With r2SCAN+rVV10, we obtain for C12H12CoS [C2] a formation energy per atom of -0.01 eV atom⁻¹.
Calculations on AuBaInSn2 [Imm2] with r2SCAN yield a Ba 5p orbital occupancy per atom of 6.0, a centre of gravity of the occupied Ba 5p states with respect to the Fermi energy of -14.16 eV, an Au 5d orbital occupancy per atom of 9.6, a centre of gravity of the occupied Au 5d states with respect to the Fermi energy of -5.06 eV, an In 5s orbital occupancy per atom of 1.4 and a centre of gravity of the occupied In 5s states with respect to the Fermi energy of -5.22 eV.
With r2SCAN, we obtain for Sr6ZnIn5 [Cmmm] a hyperbolic window width of 0.00 eV and a mean ε2 over 800–2500 nm (interband only, no Drude term) of 18.
Calculations on beta-silicon nitride with r2SCAN yield an energy offset between the first and second valence bands of 0.52 eV.